Simulation summary

formula	system	functional	remark	shortest nonbonded distance from adsorbate Ti to surface F [Å]	largest change in Ti-O bond length on adsorption [Å]
Ti(OiPr)4 adsorbed on fluorinated rutile SnO2(110), with 4.7 terminal F and 4.7 bridging F per nm²	molecular adsorption, coverage 0.58 nm⁻²	r2SCAN+rVV10	the gap nearly closes, so it's sensitive to the cell and method	3.33	0.032